Computed values

Within r2SCAN+D3(BJ), a substitutional Sc impurity at the Ti site ($\mathrm{Sc_{Ti}}$) in SnTiSSe$_{3}$ (space group Pm) (Sc doping level: 25%) (remark: doubtful) is found to have a N(E) within ~0.4 eV of E$_{F}$ of 0.253 states/eV per atom.

W3MoTe3Se5 (space group Pm) was studied in PBE+D3(BJ), where its N(E) within ~0.4 eV of E$_{F}$ equals 0.278 states/eV per atom and its formation energy referenced to the Pm phases of W$_{3}$MoTe$_{8}$ and W$_{3}$MoSe$_{8}$ equals -8.515 meV atom⁻¹.

P substituting for N in HfTaN2 (space group P-6m2) (1 in 18) was studied in PBE, where its N(E) within ~0.4 eV of E$_{F}$ equals 0.336 states/eV per atom.

A neutral O interstitial in NaMnP (space group P4/nmm) (24-atom cell) was studied in PBEsol, where its N(E) within ~0.4 eV of E$_{F}$ equals 0.581 states/eV per atom, its spin polarization near the Fermi level equals -42.53 %, its M$_{tot}$ per cell equals 12.07 μB and its largest single-site spin moment (m$_{max}$) equals 1.820 μB.